Cs4 Li4 S3 Se1 (space group Cm) by PET-MAD-S 1.6 (machine-learned potential) (remark: doubtful: the cell and its end members may not have kept one structure) -> energy of mixing from CsLiSe and CsLiS in the Cmcm structure 0.977 meV/atom
Cs2 Li2 S1 Se1 (space group P-1) by AM05 (remark: doubtful: it includes the strain energy of another functional's geometry) -> energy of mixing from CsLiSe and CsLiS in the Cmcm structure 1.225 meV/atom
Cs4Li4Se3S (space group Cm) by PET-MAD-S 1.6 (machine-learned potential) (remark: doubtful: the cell and its end members may not have kept one structure) -> energy of mixing from CsLiSe and CsLiS in the Cmcm structure 0.764 meV/atom